Calculations on orthorhombic tridymite (SiO₂) [C222₁, #20] ((001) plane strained biaxially by -0.75%) with DFT (PBEsol) yield a longest distance from Si to its first shell of neighbours of 1.621 Å and a strain normal to the (001) plane of 0.068 %.
Calculations on ordered PtSi₀.₅Ge₀.₅ [Pmc2₁, #26] (ε_[100] = +0.75%, uniaxial) with DFT (PBE) yield a longest distance from Si to its first shell of neighbours of 3.000 Å and a mean transverse strain of -0.278 %.
With DFT (PBE), we obtain for CoNiSi₄ [C2/m, #12] ((010) plane strained biaxially by -3%) a longest distance from Si to its first shell of neighbours of 2.692 Å and a strain normal to the (010) plane of 2.281 %.
With DFT (PBEsol), we obtain for GeSi3O8 [Cmmm] (+1.6% biaxial strain in the (001) plane) a longest distance from Si to its first shell of neighbours of 1.890 Å and a strain normal to the (001) plane of -0.825 %.
Calculations on Ru₅Si₃ [Pbam, #55] (ε_[001] = +1.2%, uniaxial) with DFT-LDA yield a longest distance from Si to its first shell of neighbours of 3.049 Å and a mean transverse strain of -0.417 %.
Calculations on ZrTiSi4 [C2/m] (-0.5% biaxial strain in the (010) plane) with r2SCAN meta-GGA yield a longest distance from Si to its first shell of neighbours of 2.892 Å and a strain normal to the (010) plane of 0.320 %.
Calculations on Ge3Si5 [Cm] (-0.75% uniaxial strain along [100]) with DFT (PBEsol) yield a longest distance from Si to its first shell of neighbours of 2.392 Å and a mean transverse strain of 0.138 %.
Calculations on Si2CO6 [C2] (-1.2% uniaxial strain along [010]) with DFT-LDA yield a longest distance from Si to its first shell of neighbours of 1.638 Å and a mean transverse strain of 0.311 %.
With DFT (PBE), we obtain for TiTaGeSi₃ [C2, #5] ((100) plane strained biaxially by -2.4%) a longest distance from Si to its first shell of neighbours of 3.299 Å and a strain normal to the (100) plane of 1.084 %.
Calculations on TiSiO₄ [P2, #3] ((010) plane strained biaxially by +1%) with DFT (PBE) yield a longest distance from Si to its first shell of neighbours of 1.638 Å and a strain normal to the (010) plane of -0.290 %.
Calculations on ZrTiSi2 [Pmn21] with DFT (PBE) yield a longest distance from Si to its first shell of neighbours of 2.950 Å.
With DFT (PBE), we obtain for PtNiSi2 [Pmc21] (-1.5% biaxial strain in the (001) plane) a longest distance from Si to its first shell of neighbours of 2.757 Å and a strain normal to the (001) plane of 1.355 %.